Ba3Cr2NpO9 (P-3m1) by r²SCAN+U => EFG tensor eigenvalue V_zz for Cr 0.04 ×10²¹ V/m², electric field gradient asymmetry η at the chromium nucleus 0.00, modulus of the chromium nuclear quadrupole coupling e²Qq/h 0.146 MHz, highest pure quadrupole resonance frequency of chromium 0.073 MHz